DFT results

According to r²SCAN+rVV10, polar orthorhombic (Pca21) HfO2 with Al on 6.25% of the cation sites and compensating vacancies on 1.56% of the O sites ((111) film at -1% biaxial strain, one quasi-random Hf30Al2O63 cell, uniform polarization reversal through the tetragonal structure) (remark: the tetragonal structure is distorted) has a volume per cation site at the transition state of 33.21 Å^3 and a computed bandgap (at the transition state) of 4.34 eV.
At the r²SCAN+rVV10 level, rock salt Al0.75Sc0.25N with Zn on 8.33% of the cation sites and Si on 8.33% of the cation sites (stress-free, one quasi-random Al28Sc12Si4Zn4N48 cell) shows a cell volume divided by the number of cation sites of 18.26 Å^3.
At the r²SCAN+rVV10 level, polar orthorhombic ZrO2 (space group 29) with cation-site Sr at 3.12% and compensating O vacancies on 1.56% of the O sublattice ((111) layer biaxially strained by +2%, one Zr31SrO63 quasirandom cell, no configurational averaging) shows a cell volume divided by the number of cation sites of 34.91 Å^3, an avg. polar displacement of anions vs. ideal fluorite lattice sites of 0.257 Å and a mean in-plane stress (tensile positive) of 5.8 GPa.
According to r²SCAN+rVV10, polar orthorhombic (Pca21) ZrO2 with Te on 12.5% of the cation sites (stress-free, one quasi-random Zr28Te4O64 cell, uniform polarization reversal through the tetragonal structure) (remark: the tetragonal structure is distorted) has a volume per cation site at the transition state of 34.83 Å^3 and a computed bandgap (at the transition state) of 3.29 eV.
According to r²SCAN+rVV10, tetragonal ZrO2 (P42/nmc) doped with nitrogen on 3.12% of the anion sites, charge-balanced by oxygen vacancies on 1.56% of the O sites (Zr32O61N2 cell, energetically most favorable orientation of this phase when held to the polar phase's (111) plane at +2% equibiaxial strain) (remark: the tetragonal cell is distorted, and is tetragonal only on average) has a cell volume divided by the number of cation sites of 34.33 Å^3 and a mean in-plane stress (tensile positive) of 3.9 GPa.
At the r²SCAN+rVV10 level, zirconium-doped zinc blende Al0.75Sc0.25N, 18.8% of cation sites, with vacancy compensation on 6.25% of cation sites (stress-free, Al24Sc12Zr9N48 SQS supercell, one configuration) shows a cell volume divided by the number of cation sites of 24.48 Å^3.
According to r²SCAN+rVV10, orthorhombic HfO2 (space group Pbca, antipolar) (epitaxially strained to the (011) plane of the polar phase at +1% biaxial strain, in its own lowest-energy orientation) has a cell volume divided by the number of cation sites of 33.34 Å^3 and a mean in-plane stress (tensile positive) of 5.3 GPa.
According to r²SCAN+rVV10, layered h-AlN (constrained flat) with 6.25 cat.% Be and charge-compensating nitrogen vacancies (2.08% of N sites) (stress-free, Al45Be3N47 SQS supercell, one configuration) has a cell volume divided by the number of cation sites of 19.24 Å^3 and a c/a of 1.262.
According to r²SCAN+rVV10, wurtzite GaN with La on 33.3% of the cation sites ((0001) film at +2% biaxial strain, one quasi-random Ga32La16N48 cell) has a cell volume divided by the number of cation sites of 28.70 Å^3, a c/a of 1.546, an internal parameter u averaged over the cell of 0.3897 and a mean in-plane stress (tensile positive) of 3.5 GPa.
According to r²SCAN+rVV10, charge-compensated Al/Ge co-doped polar orthorhombic Hf0.5Zr0.5O2 (Pca2_1) with Al on 6.25% and Ge on 3.12% of cation sites and vacancies on 1.56% of O sites (stress-free, Zr15Hf14Al2GeO63 SQS supercell, one configuration) has a cell volume divided by the number of cation sites of 33.13 Å^3 and an avg. polar displacement of anions vs. ideal fluorite lattice sites of 0.212 Å.
At the r²SCAN+rVV10 level, polar orthorhombic Hf0.5Zr0.5O2 (space group 29) with cation-site Mg at 3.12% and compensating O vacancies on 1.56% of the O sublattice ((111) layer biaxially strained by +2%, one Zr16Hf15MgO63 quasirandom cell, no configurational averaging) shows a cell volume divided by the number of cation sites of 34.28 Å^3, an avg. polar displacement of anions vs. ideal fluorite lattice sites of 0.250 Å and a mean in-plane stress (tensile positive) of 6.7 GPa.
At the r²SCAN+rVV10 level, the polar Pca2₁ phase of ZrO2 with 6.25 cat.% Ce ((111) film, +3% biaxial strain, Zr30Ce2O64 SQS cell, homogeneous polarization switching via Pbcm with O crossing the cation planes) shows a volume per cation site at the transition state of 34.97 Å^3 and a computed bandgap (at the transition state) of 2.22 eV.
At the r²SCAN+rVV10 level, wurtzite AlN alloyed with Mg and Ta at 25% and 12.5% of the cation sites, respectively ((0001)-oriented film at +3% epitaxial strain, biaxial, one Al30Mg12Ta6N48 special quasirandom structure, uniform switching through the hexagonal layered (h-BN-type) phase) shows a volume per cation site at the transition state of 20.61 Å^3, a c/a at the transition state of 1.307 and a computed bandgap (at the transition state) of 1.06 eV.
At the r²SCAN+rVV10 level, polar orthorhombic (Pca21) Hf0.5Zr0.5O2 ((011) film at +2% biaxial strain, one quasi-random Hf16Zr16O64 cell) shows a cell volume divided by the number of cation sites of 34.32 Å^3, an avg. polar displacement of anions vs. ideal fluorite lattice sites of 0.269 Å and a mean in-plane stress (tensile positive) of 7.0 GPa.
According to r²SCAN+rVV10, the polar Pca2₁ phase of ZrO2 with 6.25 cat.% Ti (film constrained in plane to the (001) net of the polar phase, biaxially strained by -1%, own lowest-energy orientation, alloy modeled by one Zr30Ti2O64 SQS) has a cell volume divided by the number of cation sites of 33.14 Å^3 and a mean in-plane stress (tensile positive) of -4.5 GPa.
According to r²SCAN+rVV10, the polar Pca2₁ phase of ZrO2 with 6.25 cat.% Si (film constrained in plane to the (111) net of the polar phase, biaxially strained by -2%, own lowest-energy orientation, alloy modeled by one Zr30Si2O64 SQS) (remark: the best-oriented polar phase is strongly distorted) has a cell volume divided by the number of cation sites of 33.22 Å^3 and a mean in-plane stress (tensile positive) of -7.1 GPa.
According to r²SCAN+rVV10, GaN:Sc (16.7 cat%), layered hexagonal structure with the layers fixed flat (in-plane lattice fixed to that of wurtzite (0001) at -2% biaxial strain, one Ga40Sc8N48 special quasirandom structure) has a cell volume divided by the number of cation sites of 22.97 Å^3, a c/a of 1.665 and a mean in-plane stress (tensile positive) of -27.3 GPa.
According to r²SCAN+rVV10, gallium-doped Al0.67Sc0.33N, rocksalt phase, doping level 8.33% of cation sites (stress-free, Al28Sc16Ga4N48 SQS supercell, one configuration) has a cell volume divided by the number of cation sites of 18.87 Å^3.
At the r²SCAN+rVV10 level, polar orthorhombic ZrO2 (space group 29) with cation-site Nd at 6.25% and compensating O vacancies on 1.56% of the O sublattice (unstressed, one Zr30Nd2O63 SQS, +P to −P along the lowest unconstrained path located, 32 f.u. switched) (remark: 4f levels left out) shows a volume per cation site at the transition state of 34.51 Å^3 and a computed bandgap (at the transition state) of 4.01 eV.
According to r²SCAN+rVV10, wurtzite AlN:O with 6.25% anion-site substitution and 2.08% of cation sites vacant for charge compensation ((0001) thin film biaxially strained by -3%, Al47N45O3 simulation cell) has a cell volume divided by the number of cation sites of 19.79 Å^3, a c/a of 1.675, an internal parameter u averaged over the cell of 0.3740 and a mean in-plane stress (tensile positive) of -15.7 GPa.
According to r²SCAN+rVV10, wurtzite Al0.83Sc0.17N:O with 12.5% anion-site substitution and 4.17% of cation sites vacant for charge compensation (stress-free, Al38Sc8N42O6 SQS supercell, one configuration) has a cell volume divided by the number of cation sites of 21.82 Å^3, a c/a of 1.559 and an internal parameter u averaged over the cell of 0.3907.
According to r²SCAN+rVV10, wurtzite GaN alloyed with Zn and Zr at 16.7% and 16.7% of the cation sites, respectively ((0001) layer biaxially strained by -2%, one Ga32Zn8Zr8N48 quasirandom cell, no configurational averaging) has a cell volume divided by the number of cation sites of 23.53 Å^3, a c/a of 1.656, an internal parameter u averaged over the cell of 0.3747 and a mean in-plane stress (tensile positive) of -7.0 GPa.
According to r²SCAN+rVV10, polar orthorhombic (Pca21) ZrO2 with Sn on 3.12% of the cation sites and uncompensated vacancies on 1.56% of the O sites (stress-free, one quasi-random Zr31SnO63 cell, uniform polarization reversal with the polar and spacer layers swapping roles) has a volume per cation site at the transition state of 34.14 Å^3 and a computed bandgap (at the transition state) of 3.02 eV.
At the r²SCAN+rVV10 level, (Ga, Ta):ZrO2, antipolar orthorhombic Pbca, Ga/(all cations) = 3.12%, Ta/(all cations) = 3.12% (stress-free, Zr30GaTaO64 SQS supercell, one configuration) shows a cell volume divided by the number of cation sites of 33.39 Å^3.